Formula, Symmetry, Case, Functional, Lowest optical phonon at the zone centre (negative if imaginary) [cm⁻¹]
orthorhombic ScCuSTe, "Pmm2, #25", [001] axis strained uniaxially by -2%, r2SCAN meta-GGA, 68.19
orthorhombic hafnium zirconium sulfide (Hf2ZrS6), "Immm, #71", -, MACE-MPA-0 (machine-learned potential), -37.86
orthorhombic SnSi2Ge3, "Imm2, #44", [001] axis strained uniaxially by -1%, SevenNet-0 (machine-learned potential), 66.01
orthorhombic lanthanum fluoride (LaF3), "Pnma, #62", [100] axis strained uniaxially by -1%, PET-OMat-S (machine-learned potential), 77.90
In3Al3P4As2, Cm, -, PET-OMAD-S (machine-learned potential), 56.74
rhombohedral BiSbSTe2, "R3m, #160", -, PET-MAD-S 1.6+D3(BJ) (machine-learned potential), 38.75
cubic HfNF, "F-43m, #216", -, PBE+U, 266.9
In2AsSb, P-4m2, at 4.5 GPa, RPBE, 33.36
orthorhombic strontium zirconium lead oxide (Sr2ZrPbO6), "Pmm2, #25", -, SevenNet-0+D3(BJ) (machine-learned potential), -44.42
hexagonal MoP, -, -, r2SCAN meta-GGA, 396.3
tetragonal GeZrSi2O8, "I-4m2, #119", -, SevenNet-0 (machine-learned potential), -113.1
GaTe, -, "sheet, +2% uniaxial strain in its plane, at right angles to a shortest lattice vector", DFT (PBEsol), 42.63
CoBrCl, -, ultrathin sheet, r2SCAN meta-GGA, 84.98
cubic intermetallic Li2MgIn, "Fm-3m, #225", -, DFT (PBE), 140.8
rhombohedral CaPbC2O6, "R-3, #148", -, MACE-MPA-0 (machine-learned potential), 45.23
Si3Ge5, Pmm2, -, DFT (PBEsol), 77.14